DFT results

| compound | space group | case | theory | result |
|---|---|---|---|---|
| Ni2YbSi2 | I4/mmm | biaxial ε_∥ = -1.5%, (100) plane | HSE06 | calculated band gap E_g 0.0 eV |
| Tl2SiSe3 | P-1 | biaxial ε_∥ = -1.6%, (001) plane | HSE06 | calculated smallest valence-to-conduction band gap at the same k-point 2.488 eV; strain energy E_s 1.103 meV atom⁻¹; mean in-plane stress (negative in compression) -0.343 GPa |